Formula; Space group; Method; Result
Li2Rh6B3; P-6m2; r²SCAN; average volume per atom 11.1 Å³ per atom
CaBr2; P-31m; r²SCAN+rVV10; magnetic moment per atom 0.00 μB/atom